r²SCAN gives URuAl5 in P4/mmm (remark: not the ground state; doubtful) an atomic volume of 18.1 Å3/atom.